First-principles data

- freestanding (100)-oriented tetragonal HfO2 (P42/nmc) thin film with a thickness of 8 cation layers, indexing cell 3.6 Å × 3.6 Å × 5.2 Å, H2O uptake of 3 per 37 Å² per side: one-shot HSE06 on r2SCAN+rVV10 orbitals and geometries (remark: not checked against measurements; it may have no barrier to the lower form; some molecules are loosely bound and turn easily; sensitive to the arrangement of H; only metastable; the k-mesh can miss a band edge) mean IE of the two faces 7.24 eV, electron affinity averaged over both surfaces 1.12 eV, calculated electronic band gap (counting any surface states) 6.11 eV
- freestanding (001)-oriented tetragonal Hf0.5Zr0.5O2 (P42/nmc) thin film with a thickness of 6 cation layers, Miller indices referred to a 3.6 × 3.6 × 5.2 Å cell, alternating Hf and Zr planes, 2 HF adsorbed per 26 Å² cell on each surface: r2SCAN+rVV10 (remark: not checked against measurements; it may have no barrier to the lower form; sensitive to the arrangement of H; only metastable; the k-mesh can miss a band edge) mean IE of the two faces 7.63 eV, electron affinity averaged over both surfaces 3.09 eV, calculated electronic band gap (counting any surface states) 4.54 eV
- freestanding ZrO2 membrane with (-101) faces and 8 cation layers, derived from the monoclinic P21/c polymorph, relaxed in-plane lattice parameters, as-cut surface areas, clean surfaces: r2SCAN+rVV10 (remark: the same calculation in HSE06 missed its lab check; the k-mesh can miss a band edge) IP (bulk VBM, average of both sides) 6.83 eV